orthorhombic Ti5Ni6Al [Immm, orthorhombic] / r²SCAN / DOS within ~0.4 eV of E_F: 1.016 states/eV per atom
tetragonal Si3C2Ge [P-4m2, tetragonal], neutral Ge vacancy defect, 48-atom cell, from the pure elements / HSE (remark: doubtful: it includes the strain energy of another functional's geometry) / formation energy E_f: -1.43 eV
monoclinic In3Al2P3Sb2 [Cm, monoclinic], neutral P antisite on the Al site (next to 4 Sb), 30-atom cell, from the pure elements / HSE (remark: doubtful: it includes the strain energy of another functional's geometry) / formation energy E_f: 2.33 eV
Hf2Zr2S3Se5 [P1] / B1WC / computed max. energy gap near E_F: 1.082 eV / computed energy of the lowest unoccupied state relative to the highest occupied state: 1.082 eV
Pt4Cu3AgBi8 [P-3m1] / PET-MAD-S 1.6 (machine-learned potential) / bulk modulus B: 80 GPa
Zr2PdAl3 [R-3m], Ta substituting for Zr, 1 in 8 / PET-OMat-S (machine-learned potential) / energy of substitution: 0.86 eV
monoclinic AgBiW2O8 [C2/m, monoclinic], neutral O self-interstitial, 24-atom cell / HISS / computed max. energy gap near E_F: 4.336 eV / computed energy of the lowest unoccupied state relative to the highest occupied state: 4.336 eV
antifluorite Mg2Si, neutral Mg antisite on the Si site, 48-atom cell / LAK (remark: doubtful: the moment doesn't fit the electron count, so bands are partly filled on this k-mesh) / total magnetic moment per cell: 0.887 μ_B / highest spin magnetic moment among all atomic sites: 0.043 μ_B
hexagonal NaLi3B4C4 [P-6m2, hexagonal] / r²SCAN / bulk modulus B: 153 GPa
(111) cubic Rh3Ga surface [Pm-3m, cubic], 6.6 Å film / LDA / DOS within ~0.2 eV of E_F: 1.196 states/eV per atom
(11-20) hexagonal Hf2CSi surface [P63/mmc, hexagonal], 6.5 Å film / LDA / work function: 3.00 eV
Mn2Fe5Al [I4/mmm], (100) surface, 9.7 Å film / GGA-PBEsol / work function: 4.91 eV